Calculated properties

Compound, Case, Functional, Remark, "Em of the Th–vacancy complex on Ir sites, ∥ [-101] [eV]", "Em of the Th–vacancy complex on Ir sites, ∥ [1-21] [eV]"
interfacial diffusion of Th at the Ir(111)/TaN(0001) coincidence interface with Ta-terminated WC-type TaN, "16:13 coincidence cell, rotation angle 13.9°, TaN strained by 2.7% and 2.7%", r2SCAN, this method missed its lab check; an idealized interface, 2.66, 2.66